Simulation summary

[LAK ΔSCF on r2SCAN geometries] amorphous gallium-zinc oxide (5:1 Ga:Zn), Ga atom (neighbours O at 1.87, 1.93, 1.98 and 2.10 Å; H at 1.54 Å; nearest metal Ga at 2.89 Å; 1.54 Å from the defect) at an O vacancy holding one H (charge -1; as H on metal; the missing O was bonded to 3 Ga; nearest metals Ga at 1.6 Å, Ga at 1.7 Å, Ga at 2.2 Å, Ga at 3.2 Å and Ga at 3.3 Å) (remark: not checked against measurements; a learned potential made the glass; metals trap two of the electrons; without the cell's charged background, about 0.2 eV higher per unit of positive charge): Ga 2p core-level shift (CLS) from the mean Ga binding energy in the pristine film = -0.10 eV